Simulation summary

## tetragonal AgIr2Mg3 (110) (P4/mmm), slab thickness = 6.7 Å
HSE06 results
density of states within about 0.2 eV of the Fermi energy: 0.459 states/eV per atom

## tetragonal Ga2S2Te (I41md), arsenic on the gallium site, on 1 of 12 sublattice sites
vdW-DF2 results
calculated max. energy gap near EF: 1.507 eV
calculated E_LUMO − E_HOMO: 1.507 eV

## Sc4SbS3 (P63/mmc), Pb substituting for Sb, 1 in 6
r²SCAN results
lattice constant a: 3.753 Å
unit-cell parameter c: 25.40 Å
mean distance between the dopant and its 6 nearest neighbours: 2.963 Å
volume change per atom: -0.025 %

## monoclinic TiZrThO6 (010) (Cm), slab thickness = 3.9 Å
HSE06 results
average nearest-neighbor distance: 1.912 Å
vertical distance between the film's topmost and bottommost nuclei: 3.038 Å
shortest interatomic distance d_min: 1.768 Å

## Tl2SnFCl5 (I4mm)
PET-MAD-S 1.6 (machine-learned potential) results
mean atomic volume: 27.0 Å3/atom

## cubic Al2Pd (Fm-3m), cobalt on the palladium site, on 1 of 8 sublattice sites
PBEsol results
density of states within about 0.4 eV of the Fermi energy: 0.424 states/eV per atom

## monoclinic Ru2O5 (C2/c), sulfur on the oxygen site (site 2 of 3), on 1 of 20 sublattice sites
r2SCAN+D3(BJ) results
density of states within about 0.4 eV of the Fermi energy: 0.609 states/eV per atom

## tetragonal Ni3CoFe (110) (I4mm), slab thickness = 3.5 Å
LDA results
total magnetic moment per atom: 1.34 μB/atom

## orthorhombic TiGe3O8 (Pmmm), antimony on the germanium site (site 2 of 3), on 1 of 9 sublattice sites
LDA results
remark: doubtful: it includes the strain energy of another functional's geometry
substitution energy: 2.83 eV

## monoclinic Pd4PtTa2 (100) (C2/m), slab thickness = 4.4 Å
SOGGA results
work function: 4.51 eV

## TiVMo2N4 (P3m1)
HSEsol+SOC results
calculated Eg: 0.00 eV

## tetragonal AlAg (I4mm), neutral vacancy on the silver sublattice (site 2 of 4), supercell of 24 atoms
HSE06 results
density of states within about 0.4 eV of the Fermi energy: 0.318 states/eV per atom